DFT results

At the PBEsol level, a neutral Cl vacancy (V_Cl) in rock-salt muriate of potash (space group Fm3̄m) (supercell of 32 atoms) (remark: doubtful) shows a cell spin magnetic moment of 0.993 Bohr magnetons.